At the rev-vdW-DF2 level, SrI₂F (No. 129) shows a formation energy from the elements of -2.2 eV atom⁻¹. According to r²SCAN+rVV10, Na₃TaTe₄ (No. 217) has a formation energy from the elements of -0.7 eV atom⁻¹. At the DFT-r2SCAN level, Cu₂GaAlSe₂S₂ (No. 5) shows a formation energy from the elements of -0.7 eV atom⁻¹. At the DFT-r2SCAN level, CaLa₃P₂Se₂ (No. 166) shows a formation energy from the elements of -2.1 eV atom⁻¹. According to DFT-r2SCAN, CdZr(BO₃)₂ (No. 167) has a formation energy from the elements of -2.7 eV atom⁻¹. At the DFT-r2SCAN level, Rb₁₃S₂ (No. 148) shows a formation energy from the elements of -0.4 eV atom⁻¹. According to DFT-r2SCAN, BiRhO₃ (No. 161) has a formation energy from the elements of -1.1 eV atom⁻¹. At the DFT-r2SCAN level, ScHCl (No. 166) shows a formation energy from the elements of -1.6 eV atom⁻¹. At the DFT-r2SCAN level, AgScO₂ (No. 194) shows a formation energy from the elements of -2.5 eV atom⁻¹. At the r²SCAN+rVV10 level, CsIrAs (No. 129) shows a formation energy from the elements of -0.5 eV atom⁻¹. At the DFT-r2SCAN level, PdP₂ (No. 148) shows a formation energy from the elements of -0.2 eV atom⁻¹. According to DFT-r2SCAN, GeSi₂O₆ (No. 5) has a formation energy from the elements of -2.6 eV atom⁻¹.